Simulation summary

Task: estimate the r²SCAN+rVV10 result for W(CO)6 adsorption on Si(100)-2×1 with a single Cl on each atom of every dimer (associative (non-dissociative) adsorption at 0.85 nm⁻²).
Answer: surface distortion energy 0.22 eV, E_def(adsorbate) 0.00 eV, interaction energy of the deformed adsorbate and surface -0.56 eV and dispersion component of the adsorption energy from the nonlocal correlation functional -0.50 eV

Task: estimate the DD-r²SCAN result for a vacancy of As next to interstitial H in zinc-blende AlAs in F-43m (in its lowest form at each charge) (remark: not checked against measurements).
Answer: V_rel (q = -1, E_F = VBM) -17.3 Å³, relaxation volume in charge state -1 with the Fermi level at the conduction band minimum -14.3 Å³, lowest (most negative or least positive) strain derivative of the formation energy among defect orientations, (001) biaxial tension, charge state -1, Fermi level at the valence band maximum 88 meV/%, upper bound over defect orientations of the formation energy change per unit tensile biaxial strain in the (001) plane, charge -1, Fermi level at VBM 90 meV/%, strain sensitivity of the defect formation energy under [110] uniaxial tensile stress, signed minimum over orientations (q = -1, Fermi level at VBM) -31 meV/% and strain coefficient of the formation energy (tension positive) for uniaxial loading along [110] with free lateral relaxation, most positive over orientations, charge -1, Fermi level at E_V 117 meV/%

Q: What does r²SCAN+rVV10 give for Mo(CO)6 on the monoclinic HfO2(-111) facet, hydroxylated with 2.3 terminal and 2.3 bridging OH per nm² and carrying 2.3 H2O per nm² (associative (non-dissociative) adsorption at 0.76 nm⁻²)?
A: The net Bader charge of the adsorbate is -0.01 e and the shift in the local vacuum level above the surface upon adsorption is -0.30 eV.

Task: estimate the r²SCAN-D4/SMD//B3LYP-D4 with no outer waters result for the aqueous equilibrium [CeF2(H2O)6]²⁺ + F⁻ ⇌ [CeF3(H2O)5]⁺ + H2O (remark: the same calculation in ωB97M-V/SMD missed its lab check; the method's mean absolute error on like measurements is 8.8 log units).
Answer: log10 of the stability constant at 25 °C 22.9